Simulation summary

| compound | symmetry | method | result |
|---|---|---|---|
| triclinic C10H10BrO5P | P-1 | r2SCAN+rVV10 | electron mass (at 7° from the normal to the bc plane) 3.5 m_e; electron mass (at 9° from the normal to the ab plane) 19 m_e |
| monoclinic Rb2KPbF8 | P2/m | DFT-r2SCAN | electron mass (along c) 5.3 m_e |
| CsDyGeBr6 | P312 | r2SCAN+rVV10 | electron mass (in the ab plane) 1.7 m_e; electron mass (along c) 2.0 m_e |
| CsCoRuCl6 | C2 | r2SCAN+U+rVV10 | electron mass (normal to the bc plane) 11 m_e |
| triclinic C3H12N12O2 | P-1 | r2SCAN+rVV10 | electron mass (at 12° from c) 3.3 m_e; electron mass (at 20° from the normal to the bc plane) 11 m_e; electron mass (at 3° from the normal to the ac plane) 32 m_e |
| Ba2Ca(PO4)2 | C2/m | DFT-r2SCAN | electron mass (at 9° from c) 0.65 m_e; electron mass (along b) 0.67 m_e; electron mass (at 9° from the normal to the bc plane) 0.85 m_e |
| triclinic NaMn2H2Si3BO11 | P-1 | r2SCAN+U | electron mass (at 5° from a) 0.46 m_e; electron mass (at 9° from b) 0.48 m_e; electron mass (at 4° from the normal to the ab plane) 0.50 m_e |
| monoclinic C8H16Cl2N4O2 | P21 | r2SCAN+rVV10 | electron mass (along a) 2.0 m_e; electron mass (along b) 2.9 m_e |
| orthorhombic RbSbB2O6 | Pmn21 | DFT-r2SCAN | electron mass (along b) 0.49 m_e; electron mass (along c) 0.64 m_e; electron mass (along a) 0.99 m_e |
| monoclinic RhI2Cl | C2/m | r2SCAN+rVV10 | electron mass (at 3° from [101]) 0.73 m_e; electron mass (along b) 1.1 m_e; electron mass (at 2° from [10−1]) 3.8 m_e |
| CsKRuO4 | P21/m | DFT-r2SCAN | electron mass (along b) 38 m_e |
| rhombohedral Ba3Bi(BO3)3 | R-3 | DFT-r2SCAN | electron mass (in the ab plane) 3.0 m_e; electron mass (along c) 2.0 m_e |
| monoclinic Na3Zn2SbO6 | C2/m | DFT-r2SCAN | electron mass (along a) 0.33 m_e; electron mass (along b) 0.33 m_e; electron mass (normal to the ab plane) 0.40 m_e |
| Aurivillius-phase strontium bismuth niobium oxide | Cmc21 | DFT-r2SCAN | electron mass (along c) 0.54 m_e; electron mass (along b) 0.83 m_e |
| monoclinic C15H20O2 | Cc | r2SCAN+rVV10 | electron mass (along [10−1]) 7.6 m_e; electron mass (along b) 38 m_e; electron mass (at 6° from [101]) 39 m_e |
| tetragonal CsCdAs | P4/nmm | r2SCAN+rVV10 | electron mass (in the ab plane) 0.18 m_e; electron mass (along c) 1.3 m_e |
| orthorhombic zirconium(IV) oxide (ZrO2) | Pnma | DFT-r2SCAN | electron mass (along c) 2.7 m_e; electron mass (along a) 3.3 m_e; electron mass (along b) 4.3 m_e |
| monoclinic TlPm(SO4)2 | C2/m | DFT-r2SCAN | electron mass (along b) 0.59 m_e; electron mass (at 14° from the normal to the ab plane) 0.94 m_e; electron mass (at 14° from a) 1.7 m_e |
| tetragonal NdGdCu2O2S2 | P4mm | DFT-r2SCAN | electron mass (in the ab plane) 0.36 m_e; electron mass (along c) 0.60 m_e |
| orthorhombic Ca2ScAlSe5 | Cmc21 | DFT-r2SCAN | electron mass (along a) 0.32 m_e; electron mass (along c) 0.78 m_e; electron mass (along b) 2.6 m_e |
| triclinic AgCu(SeO4)2 | P-1 | DFT-r2SCAN | electron mass (at 19° from b) 1.9 m_e; electron mass (at 14° from c) 12 m_e |
| Sc2S3 | C2/c | DFT-r2SCAN | electron mass (at 3° from [101]) 0.31 m_e; electron mass (along b) 0.39 m_e; electron mass (at 2° from [10−1]) 1.9 m_e |
| trigonal RbMnSbCl6 | P312 | r2SCAN+U+rVV10 | electron mass (in the ab plane) 2.0 m_e; electron mass (along c) 2.0 m_e |
| monoclinic Na2Ni2MnO6 | C2/m | r2SCAN+U | electron mass (along b) 2.2 m_e; electron mass (at 4° from the normal to the ab plane) 6.1 m_e; electron mass (at 4° from a) 23 m_e |